{"compound": "amorphous W₄₅N₃₀O₂₅ (a-W₄₅N₃₀O₂₅)", "system": "melt-quenched, atoms at rest", "method": "r²SCAN + Kubo-Greenwood on PBEsol geometries", "remark": "this method missed its lab check on glasses; the true value may be far higher, owing to localization; not fully relaxed; a learned potential made the glass", "resistivity at 0 K [micro-ohm cm]": 403}
{"compound": "TaSi₂", "space_group": "P6₂22", "system": "O atoms dispersed at random in the lattice interstices, 5.8 per 100 lattice sites, atoms at rest, averaged over directions", "method": "r²SCAN + Kubo-Greenwood on PBEsol geometries", "remark": "not checked against measurements; the interstitials may not be on their most stable site; another site could change it twofold or more", "electrical resistivity in the T → 0 limit [micro-ohm cm]": 203, "residual electrical resistivity normalized by defect concentration [μΩ cm per % of sites]": 35}
{"compound": "VSi₂", "space_group": "P6₂22", "system": "O atoms dispersed at random in the lattice interstices, 3.2 per 100 lattice sites, atoms at rest, averaged over directions", "method": "LDA + Kubo-Greenwood on PBEsol geometries", "remark": "not checked against measurements; the host has few or slow carriers, so it may be off severalfold; the interstitials may not be on their most stable site; another site could change it twofold or more", "electrical resistivity in the T → 0 limit [micro-ohm cm]": 136, "residual electrical resistivity normalized by defect concentration [μΩ cm per % of sites]": 43}
{"compound": "amorphous ZrSi₂ (a-ZrSi₂)", "system": "melt-quenched, atoms at rest", "method": "PBEsol + Kubo-Greenwood", "remark": "the same calculation in r2SCAN missed its lab check on glasses; such Si-rich glasses come out far too low; a learned potential made the glass", "resistivity at 0 K [micro-ohm cm]": 156}
{"compound": "Pt₂Si", "space_group": "I4/mmm", "system": "random distribution of platinum vacancies, 6.1 per 100 lattice sites, or 9% of the Pt sites, atoms at rest, averaged over directions", "method": "r²SCAN + Kubo-Greenwood on PBEsol geometries", "remark": "not checked against measurements; spin-orbit coupling, which is left out, would probably raise it; even the perfect host changes shape in PBEsol, so it may not keep this structure", "electrical resistivity in the T → 0 limit [micro-ohm cm]": 47.9, "residual electrical resistivity normalized by defect concentration [μΩ cm per % of sites]": 7.9}
{"compound": "Pd₂Si", "space_group": "P6̄2m", "system": "random distribution of Si on the Pd sublattice, 3.2 per 100 lattice sites, or 5% of the Pd sites, atoms at rest, averaged over directions", "method": "PBEsol + Kubo-Greenwood", "remark": "not checked against measurements; part may come from the host's own distortion; a cell changed shape, which a film might not allow", "electrical resistivity in the T → 0 limit [micro-ohm cm]": 115, "residual electrical resistivity normalized by defect concentration [μΩ cm per % of sites]": 36}
{"compound": "TiSi2", "space_group": "Fddd", "system": "randomly placed Si vacancies, 6.2 per 100 lattice sites, or 9% of the Si sites, atoms at rest, averaged over directions", "method": "r²SCAN + Kubo-Greenwood on PBEsol geometries", "remark": "not checked against measurements", "electrical resistivity in the T → 0 limit [micro-ohm cm]": 111, "residual electrical resistivity normalized by defect concentration [μΩ cm per % of sites]": 18}
{"compound": "Ta2N", "space_group": "P-3m1", "system": "randomly placed Mo atoms on Ta sites, 3.0 per 100 lattice sites, or 5% of the Ta sites, atoms at rest, averaged over directions", "method": "LDA + Kubo-Greenwood on PBEsol geometries", "remark": "not checked against measurements; the extrapolation to zero broadening is over 20% unsure", "electrical resistivity in the T → 0 limit [micro-ohm cm]": 13.1, "residual electrical resistivity normalized by defect concentration [μΩ cm per % of sites]": 4.3}
{"compound": "YSi", "space_group": "Cmcm", "system": "randomly placed Si vacancies, 6.2 per 100 lattice sites, or 12% of the Si sites, atoms at rest, averaged over directions", "method": "r²SCAN + Kubo-Greenwood on PBEsol geometries", "remark": "not checked against measurements; run without spin, though such a defect may be magnetic", "electrical resistivity in the T → 0 limit [micro-ohm cm]": 140, "residual electrical resistivity normalized by defect concentration [μΩ cm per % of sites]": 22}
{"compound": "IrSi", "space_group": "Pnma", "system": "random distribution of silicon vacancies, 12.0 per 100 lattice sites, or 24% of the Si sites, atoms at rest, averaged over directions", "method": "r²SCAN + Kubo-Greenwood on PBEsol geometries", "remark": "not checked against measurements; part may come from the host's own distortion; a cell changed shape, which a film might not allow", "electrical resistivity in the T → 0 limit [micro-ohm cm]": 189, "residual electrical resistivity normalized by defect concentration [μΩ cm per % of sites]": 16}
{"compound": "CuAl₂", "space_group": "I4/mcm", "system": "antisite mixing between the sublattices, long-range order parameter 0.51, where 1 is ordered and 0 random, atoms at rest, averaged over directions", "method": "r²SCAN + Kubo-Greenwood on PBEsol geometries", "remark": "not checked against measurements; the lattice partly rebuilt itself on relaxing; a cell changed shape, which a film might not allow", "electrical resistivity in the T → 0 limit [micro-ohm cm]": 39.3}
{"compound": "PtSi", "space_group": "Pnma", "system": "antisite mixing between the sublattices, long-range order parameter 0.50, where 1 is ordered and 0 random, atoms at rest, averaged over directions", "method": "PBEsol + Kubo-Greenwood", "remark": "not checked against measurements; the perfect host distorts too; part may come from the host's own distortion; the lattice partly rebuilt itself on relaxing; a cell changed shape, which a film might not allow; not fully relaxed", "electrical resistivity in the T → 0 limit [micro-ohm cm]": 191}
{"compound": "NbSi₂", "space_group": "P6₂22", "system": "O atoms dispersed at random in the lattice interstices, 3.2 per 100 lattice sites, atoms at rest, averaged over directions", "method": "r²SCAN + Kubo-Greenwood on PBEsol geometries", "remark": "not checked against measurements", "electrical resistivity in the T → 0 limit [micro-ohm cm]": 114, "residual electrical resistivity normalized by defect concentration [μΩ cm per % of sites]": 36}
{"compound": "Al₂Y", "space_group": "Fd3̄m", "system": "random distribution of aluminum vacancies, 5.9 per 100 lattice sites, or 9% of the Al sites, atoms at rest, averaged over directions", "method": "LDA + Kubo-Greenwood on PBEsol geometries", "remark": "not checked against measurements", "electrical resistivity in the T → 0 limit [micro-ohm cm]": 106, "residual electrical resistivity normalized by defect concentration [μΩ cm per % of sites]": 18}
{"compound": "RhAl", "space_group": "Pm3̄m", "system": "random distribution of rhodium vacancies, 11.8 per 100 lattice sites, or 24% of the Rh sites, atoms at rest, averaged over directions", "method": "r²SCAN + Kubo-Greenwood on PBEsol geometries", "remark": "not checked against measurements", "electrical resistivity in the T → 0 limit [micro-ohm cm]": 103, "residual electrical resistivity normalized by defect concentration [μΩ cm per % of sites]": 8.7}
{"compound": "Rh", "space_group": "Fm-3m", "system": "randomly placed Si atoms on Rh sites, 12.0 per 100 lattice sites, atoms at rest, averaged over directions", "method": "PBEsol + Kubo-Greenwood", "remark": "not checked against measurements", "electrical resistivity in the T → 0 limit [micro-ohm cm]": 44.5, "residual electrical resistivity normalized by defect concentration [μΩ cm per % of sites]": 3.7}
{"compound": "Al₃Zr", "space_group": "Pm3̄m", "system": "random distribution of aluminum vacancies, 5.8 per 100 lattice sites, or 8% of the Al sites, atoms at rest, averaged over directions", "method": "LDA + Kubo-Greenwood on PBEsol geometries", "remark": "not checked against measurements", "electrical resistivity in the T → 0 limit [micro-ohm cm]": 35.1, "residual electrical resistivity normalized by defect concentration [μΩ cm per % of sites]": 6.1}
{"compound": "amorphous ZrN (a-ZrN)", "system": "melt-quenched, atoms at rest", "method": "r²SCAN + Kubo-Greenwood on PBEsol geometries", "remark": "this method missed its lab check on glasses; the true value may be far higher, owing to localization; a learned potential made the glass", "resistivity at 0 K [micro-ohm cm]": 341}
{"compound": "RhSi", "space_group": "Pnma", "system": "randomly placed Rh vacancies, 3.0 per 100 lattice sites, or 6% of the Rh sites, atoms at rest, averaged over directions", "method": "r²SCAN + Kubo-Greenwood on PBEsol geometries", "remark": "not checked against measurements; the host has few or slow carriers, so it may be off severalfold", "electrical resistivity in the T → 0 limit [micro-ohm cm]": 235, "residual electrical resistivity normalized by defect concentration [μΩ cm per % of sites]": 78}
{"compound": "amorphous Ir₃₅Al₆₅ (a-Ir₃₅Al₆₅)", "system": "melt-quenched, atoms at rest", "method": "PBEsol + Kubo-Greenwood", "remark": "the same calculation in r2SCAN missed its lab check on glasses; a learned potential made the glass", "resistivity at 0 K [micro-ohm cm]": 226}
{"compound": "Al₃Ti", "space_group": "I4/mmm", "system": "random distribution of aluminum vacancies, D022 structure, 6.2 per 100 lattice sites, or 8% of the Al sites, atoms at rest, averaged over directions", "method": "PBEsol + Kubo-Greenwood", "remark": "not checked against measurements", "electrical resistivity in the T → 0 limit [micro-ohm cm]": 102, "residual electrical resistivity normalized by defect concentration [μΩ cm per % of sites]": 16}
{"compound": "Al₃Ta", "space_group": "I4/mmm", "system": "antisite mixing between the sublattices, D022 structure, long-range order parameter 0.75, where 1 is ordered and 0 random, atoms at rest, averaged over directions", "method": "PBEsol + Kubo-Greenwood", "remark": "not checked against measurements; the host has few or slow carriers, so it may be off severalfold; spin-orbit coupling, which is left out, would probably raise it", "electrical resistivity in the T → 0 limit [micro-ohm cm]": 210}
{"compound": "TiSi", "space_group": "Pnma", "system": "random distribution of Ti on the Si sublattice, 6.2 per 100 lattice sites, or 12% of the Si sites, atoms at rest, averaged over directions", "method": "r²SCAN + Kubo-Greenwood on PBEsol geometries", "remark": "not checked against measurements; may be somewhat high, as the method gives the perfect crystal a resistivity too; the host has few or slow carriers, so it may be off severalfold; run without spin, though such a defect may be magnetic", "electrical resistivity in the T → 0 limit [micro-ohm cm]": 169, "residual electrical resistivity normalized by defect concentration [μΩ cm per % of sites]": 27}
{"compound": "Ir", "space_group": "Fm3̄m", "system": "random distribution of Cu on the Ir sublattice, 2.9 per 100 lattice sites, atoms at rest, averaged over directions", "method": "LDA + Kubo-Greenwood on PBEsol geometries", "remark": "not checked against measurements", "electrical resistivity in the T → 0 limit [micro-ohm cm]": 10.1, "residual electrical resistivity normalized by defect concentration [μΩ cm per % of sites]": 3.5}